First-principles data

- F-terminated amorphous SiO₂ (4.1 F nm⁻²), bis(cyclopentadienyl)ruthenium adsorbed, 1.45 nm² cell: rev-vdW-DF2//r2SCAN+rVV10 (remark: not checked against measurements; one patch of a glass that a learned potential made; the slab has a lower form) molecular adsorption energy (negative if bound) -0.53 eV
- clean copper (111) surface, RuO4 adsorbed on a full inhibitor layer of butyl(dimethylamino)dimethylsilane (bound by SiMe2(nBu)(NMe2) → SiC8H20N* + ½ H2; 1.3 per nm²), 1.48 nm² cell: optB88-vdW//r2SCAN+rVV10 (remark: not checked against measurements) molecular adsorption energy (negative if bound) -3.20 eV
- hydroxylated monoclinic HfO2(-111), with 2.3 terminal OH and 2.3 bridging OH per nm², HfCl4 adsorbed on a full inhibitor layer of (dimethylamino)trimethylsilane (bound by SiMe3(NMe2) + H* → SiC3H9* + C2H7N; 3.1 per nm²), 1.31 nm² cell: optB88-vdW//r2SCAN+rVV10 (remark: not checked against measurements) molecular adsorption energy (negative if bound) -0.43 eV
- amorphous Al2O3 with 7.2 OH per nm², GaCl3 adsorbed on a full inhibitor layer of aniline (bound by aniline + OH* → C6H6N* + H2O; 4.5 per nm²), 1.11 nm² cell: optB88-vdW//r2SCAN+rVV10 (remark: not checked against measurements; one patch of a glass that a learned potential made; the slab has a lower form) molecular adsorption energy (negative if bound) -0.64 eV